Calculated properties

[r2SCAN+rVV10] (COS)(CO2)5 (Pc, no. 7): net magnetic moment μ = 0.00 μ_B/atom
[r2SCANh] Cu6Cd6Al5GeS18 (Pm, no. 6): net magnetic moment μ = 0.00 μ_B/atom
[LDA] Sc12V8C19 (R-3m, no. 166): net magnetic moment μ = 0.00 μ_B/atom
[r2SCAN] CsLi2Au4 (P4/mmm, no. 123): net magnetic moment μ = 0.00 μ_B/atom
[optB86b-vdW] β-GaS (P63/mmc): net magnetic moment μ = 0.00 μ_B/atom
[r2SCAN] K6AgPt2(HSO3)(SO3)3Cl4 (P1, no. 1): net magnetic moment μ = 0.00 μ_B/atom
[r2SCAN+U+rVV10] Ni(N2)(NO3)2 (Pc) (remark: the magnetic order is undecided): net magnetic moment μ = 0.18 μ_B/atom
[r2SCAN] Th5N4H8 (R-3m, no. 166): net magnetic moment μ = 0.00 μ_B/atom
[LDA] ErNiAl4Ge2 (R-3m, no. 166) (remark: 4f moments left out): net magnetic moment μ = 0.00 μ_B/atom
[rev-vdW-DF2] MoBSe3 (P-3m1, no. 164): net magnetic moment μ = 0.00 μ_B/atom
[r2SCAN] PdAu17In36 (P4/mmm): net magnetic moment μ = 0.00 μ_B/atom
[r2SCAN+rVV10] NaGeP (P63mc, no. 186): net magnetic moment μ = 0.00 μ_B/atom
[r2SCAN+rVV10] Zn4BeS5 (I-4m2, no. 119): net magnetic moment μ = 0.00 μ_B/atom
[r2SCAN] Zr2WOs3 (R-3m, no. 166): net magnetic moment μ = 0.00 μ_B/atom
[r2SCAN] strontium nitride chloride (R-3m, no. 166): net magnetic moment μ = 0.00 μ_B/atom
[HSEsol] InGa2N3 (Cmc21, no. 36): net magnetic moment μ = 0.00 μ_B/atom
[r2SCAN] chromium diphosphide (Cmc21, no. 36): net magnetic moment μ = 0.00 μ_B/atom
[r2SCANh] KInTe2 (I4/mcm): net magnetic moment μ = 0.00 μ_B/atom
[HSE06+D3] LiCd2AlTe4 (I-42m, no. 121): net magnetic moment μ = 0.00 μ_B/atom
[r2SCAN] KThPt4 (R32, no. 155): net magnetic moment μ = 0.00 μ_B/atom
[r2SCANh] Sr3EuSn12O16 (P-6, no. 174) (remark: the magnetic order is undecided): net magnetic moment μ = 0.22 μ_B/atom
[r2SCAN+rVV10] PtCu2Zn (P4/mmm, no. 123): net magnetic moment μ = 0.00 μ_B/atom
[r2SCAN] LuTi2Ni4Pd5 (P4/mmm, no. 123): net magnetic moment μ = 0.00 μ_B/atom
[r2SCAN] CaGdO2 (R-3m, no. 166): net magnetic moment μ = 0.00 μ_B/atom